Calculated properties

a-InGaZnO4 at a low density of 4.75 g/cm³, O atom (neighbours Zn at 1.89 Å (which has 3 O), Zn at 1.96 Å (4 O), In at 2.08 Å (3 O); 4.04 Å from the defect) at an O vacancy (charge +1; the missing O was bonded to 2 In and 1 Zn; nearest metals In at 2.1 Å, Zn at 2.5 Å, In at 2.5 Å, Ga at 3.1 Å and Ga at 3.6 Å) / HSE06 on r2SCAN geometries (remark: not checked against measurements; a learned potential made the glass; this form is never the stable one in HSE06) / ¹⁷O isotropic hyperfine coupling constant: -54.7 MHz / ¹⁷O HFC tensor principal value of least magnitude: -42.8 MHz / ¹⁷O hyperfine coupling Ayy (intermediate-magnitude principal value): -43.1 MHz / ¹⁷O hyperfine principal value (largest in magnitude): -78.1 MHz